* Au3Ge2 (P-1): HSE06 density of states N(E) averaged over approximately EF ± 0.2 eV 0.288 states/eV per atom